{"formula": "Y2TeS", "sg": "P63/mmc", "case": "(11-20) surface, 6.0 Å film", "xc": "r²SCAN+SOC", "mean density of states in a window of roughly ±0.2 eV centred on E_F [states/eV per atom]": 0.513}